First-principles data

| formula | case | functional | remark | highest temperature of the ALD window, scanned from 50 to 400 °C [°C] |
|---|---|---|---|---|
| Rh(acac)3/H2O thermal ALD process for Rh on Rh(211) | doses: 10 Pa for 2 s then 100 Pa for 10 s, with 5 s purges, acac: acetylacetonate | a mean-field microkinetic model on rev-vdW-DF2 (worse than guessing on published processes) | this model missed its lab check; every site acts as a step edge in the model; the model has no sink for the precursor's carbon, so any that stays limits growth; no sign that the precursor is stable; saturation is unsure, as dense layers rebuild the surface; the precursor may go on decomposing, so the real window may end far lower; the film may be impure | 400 |
| Ir-on-Ir(111) thermal ALD with a CpIr(ethylene)2 half-cycle followed by the N2O half-cycle | doses: 10 Pa for 2 s then 100 Pa for 10 s, with 5 s purges | a mean-field microkinetic model on r²SCAN+rVV10//rev-vdW-DF2 (worse than guessing on published processes) | this model missed its lab check; the model has no sink for the precursor's carbon, so any that stays limits growth; no sign that the precursor is stable | 400 |